Q: What does DFT (PBEsol) give for cubic NiAl (201) (No. 221) (Al-terminated (100) vicinal, no reconstruction, 2nd-lowest-energy step termination at mid-range μ in PBEsol, lowest CN = 6 (Al), Al step excess of +0.5 atoms per period over bulk and terrace contributions) (remark: not checked against measurements)?
A: The surface energy σ (chemical potentials midway between the pure elements' limits) is 2.56 J/m^2.

Task: estimate the RPBE//rev-vdW-DF2 result for the (110) surface of NbAl3 (I4/mmm) (outer planes as cut: AlNb/Al2/AlNb/Al2 at depths of 0.0/1.4/2.7/4.1 Å, axes: 3.8 × 3.8 × 8.6 Å) (remark: not checked against measurements).
Answer: surface energy σ (at mid-range chemical potentials) 2.37 J/m^2

Q: What does r2SCAN+rVV10 give for a free-standing (01-12) film of 8 cation layers cut from α (corundum, R-3c) Ga2O3 (indexed on a 5.0 × 5.0 × 13.4 Å cell, with 3 H2O taken up on each face per 27 Å² cell) (remark: this method missed its lab check)?
A: The surface energy σ (mean of both faces, relative to the crystal and free H2O at 0 K) is -0.64 J/m^2 and the ΔE$_{ads}$ per H$_2$O vs. the bare slab (exothermic if negative) is -1.341 eV.

Q: What does r2SCAN+rVV10 give for a free-standing (110) film of 8 cation layers cut from polar orthorhombic (Pca21) HfO2 (polar axis c, 2×1 cell, bare) (remark: not checked against measurements)?
A: The surface energy σ (mean of both faces) is 2.07 J/m^2, the ΔE vs. bulk monoclinic (P21/c) is 635.0 meV per cation, the ΔE$_{bulk}$ of the parent phase relative to the m-phase (P21/c) is 44.8 meV per cation and the abs(E$_{vac}$(top face) − E$_{vac}$(bottom face)) is 0.00 eV.

Task: estimate the r2SCAN+rVV10 result for a freestanding ZrO$_2$ membrane with (111) faces and 10 cation layers, derived from the polar oIII polymorph (Pca2_1) (polar c axis, 46 Å² surface cell with 4 H$_2$O adsorbed per face and 1 H⁺ moved from the P+ face to the P− face) (remark: not checked against measurements).
Answer: surface energy σ (mean of both faces, relative to the crystal and free H2O at 0 K) -0.32 J/m^2, E$_{rel}$ w.r.t. monoclinic P21/c bulk and H$_2$O(g) at 0 K -10.8 meV per cation, ΔE$_{bulk}$ of the parent phase relative to the m-phase (P21/c) 34.8 meV per cation and energy change per cell on H$_2$O uptake, relative to the bare film (negative if favourable) -11.780 eV

Task: estimate the RPBE on rescaled PBEsol geometries result for the (2 1 $\bar{1}$) face of MoSi$_2$ (C11b structure, unreconstructed, vicinal to (110), third lowest-energy edge termination in PBEsol at midway chemical potentials, whose least coordinated atom is Mo with 5 neighbours, with 1 fewer Si atom per period than the crystal and its terraces would have) (remark: not checked against measurements).
Answer: surface energy σ (chemical potentials midway between the pure elements' limits) 2.64 J/m^2

Task: estimate the LDA on r2SCAN+rVV10 geometries result for the 8-cation-layer unsupported (100) slab of anatase TiO$_2$ (space group I41/amd) (2×1 cell, with 4 × (O replaced by 2 F) on each face per 72 Å² cell) (remark: not checked against measurements).
Answer: surface energy σ (mean of both faces, relative to the crystal and free HF and H2O at 0 K) -0.54 J/m^2, ΔE per O → 2 F exchange vs. the bare slab (HF in, H$_2$O out, negative if favorable) -1.628 eV and abs(E$_{vac}$(top face) − E$_{vac}$(bottom face)) 0.00 eV

Q: What does LDA on r2SCAN+rVV10 geometries give for a vacuum-separated Hf$_{0.5}$Zr$_{0.5}$O$_2$ (001) slab containing 3 cation layers and constructed from the monoclinic structure (space group P21/c) (interleaved Hf and Zr atomic planes, adsorbate-free) (remark: not checked against measurements; it may have no barrier to the lower form; only metastable)?
A: The surface energy σ (mean of both faces) is 2.05 J/m^2, the ΔE vs. bulk monoclinic (P21/c) is 1137.1 meV per cation and the abs(E$_{vac}$(top face) − E$_{vac}$(bottom face)) is 0.30 eV.